When MgZr₄ (No. 87) is calculated with r2SCAN, the reflectance at a wavelength of 450 nm is 54 %, the reflectance at a wavelength of 550 nm is 58 %, the reflectance at a wavelength of 633 nm is 61 % and the reflectance at a wavelength of 650 nm is 62 %. When Sr₂Pd₄SnAs₃ (No. 115) is calculated with r2SCAN (remark: metallic, and in good metals electrons carry most of the heat), the Pugh's ratio B/G is 3.52, the speed of longitudinal sound waves is 4.07 km/s, the transverse wave speed c_T is 1.85 km/s, the mean sound velocity v_m is 2.08 km/s, the Debye temperature θ_D is 226 K and the minimum phonon thermal conductivity is 0.57 W/m·K. When Sr₂AgPbCl₈ (No. 2) is calculated with r²SCAN+rVV10, the computed E_g^dir is 0.69 eV and the computed E_g^SOC is 0.61 eV. When ordered Ge₀.₇₅Si₀.₂₅O₂ (No. 154) is calculated with r2SCAN, the mean Bader atomic volume of germanium is 7.6 Å³, the mean Bader atomic volume of silicon is 2.8 Å³ and the mean Bader atomic volume of oxygen is 16.8 Å³. We ran r²SCAN+U on Bi₃MnO₇ (No. 6) and found that its energy separation to the next valence band of the same spin is 0.00 eV. We ran r2SCAN on EuAl (No. 59) and found that its plasma energy is 1.65 eV, its v_F,rms is 1.95 ×10⁵ m/s, its ρ·λ is 40.1 ×10⁻¹⁶ Ω m², its minimum plasma energy ħω_p is 1.47 eV, its highest plasma frequency ω_p in any direction is 1.93 eV and its resistivity–mean free path product along the best axis is 26.6 ×10⁻¹⁶ Ω m². We ran r²SCAN+rVV10 on Pt₂Te₄Cl (No. 166) and found that its NN Pt–Te separation is 2.68 Å and its NN Te–Cl separation is 3.19 Å. When Rb2USi4O12 (P-1) is calculated with r2SCAN, the hole effective mass at 28° from the a axis is 38 m₀. When Zr₄SnC₂As (No. 187) is calculated with r2SCAN, the C11 is 261 GPa, the C12 is 80.1 GPa, the C13 is 97.0 GPa, the C33 is 279 GPa and the C44 is 109 GPa. When YScIr2 (P4/mmm) is calculated with r2SCAN, the C11 is 230 GPa, the C12 is 91.4 GPa, the C13 is 138 GPa, the C33 is 225 GPa, the C44 is 68.1 GPa and the C66 is 64.7 GPa. We ran r2SCAN on Sc₂Ir₂Ga (No. 71) and found that its mean Bader effective charge Q_B of Sc is 1.64 e, its mean Bader effective charge Q_B of Ir is -1.76 e and its mean Bader effective charge Q_B of Ga is 0.23 e. We ran r2SCAN on ScIr₃Al₂ (No. 123) and found that its interband contribution to ε_2 at 0.5 eV is 63, its interband contribution to ε_2 at 0.75 eV is 40, its interband contribution to ε_2 at 1 eV is 26, its interband contribution to ε_2 at 1.25 eV is 20, its interband contribution to ε_2 at 1.5 eV is 18 and its interband contribution to ε_2 at 2 eV is 16.